Simulation summary

Task: estimate the r2SCAN meta-GGA result for the (121) face of orthorhombic La<sub>4</sub>Ga<sub>6</sub>O<sub>15</sub> (Ima2, No. 46) (remark: may be polar).
Answer: γ<sub>surf</sub> 1.24 J/m^2